Calculated properties

DFT-r2SCAN gives ScTaCr4 [F-43m] a calculated band gap with spin-orbit coupling of 0.00 eV.